- ScMgNb (#129): r²SCAN formation energy from the elements 0.00 eV atom⁻¹
- MnF3 (C2/c): r²SCAN+U formation energy from the elements -2.77 eV atom⁻¹; vs experimental value: formation enthalpy = -1071.1 kJ/mol (298 K)
- VTc₂Si (#225): r²SCAN formation energy from the elements -0.59 eV atom⁻¹
- Pm2SCl2 (R-3m): rev-vdW-DF2 formation energy from the elements -2.23 eV atom⁻¹
- monoclinic Lu₂O₃: HSE06 formation energy from the elements -3.62 eV atom⁻¹; vs experimental value: Lu2O3 (cubic, Ia-3): formation enthalpy = -1878.2 kJ/mol (298 K)
- Pm₃CO₂ (#15): r²SCAN formation energy from the elements -2.26 eV atom⁻¹
- RaCuZnF₇ (#14): r²SCAN+U formation energy from the elements -2.72 eV atom⁻¹
- AgCr(SO4)2 (C2/m): r²SCAN+U formation energy from the elements -1.58 eV atom⁻¹
- InOF (Fddd): r²SCAN formation energy from the elements -2.30 eV atom⁻¹
- SrCa₃Mg₄Si₈O₂₄ (#3): r²SCAN+rVV10 formation energy from the elements -3.24 eV atom⁻¹
- Sc2Bi (P4/nmm): r²SCAN+rVV10 formation energy from the elements -0.68 eV atom⁻¹
- Sr₃GeN₃ (#148): r²SCAN formation energy from the elements -0.80 eV atom⁻¹